First-principles data

Experimentally, LaSb (Fm-3m) has a band gap of 0 eV (NaCl type, a metal, no gap).
Q: What does HSE06 give for rock-salt LaSb [Fm-3m]?
A: The calculated band gap is 0.00 eV.

Q: What does r²SCAN+D3(BJ) give for InLuS3 [Cmc21]?
A: The electron effective mass is 0.42 m_e.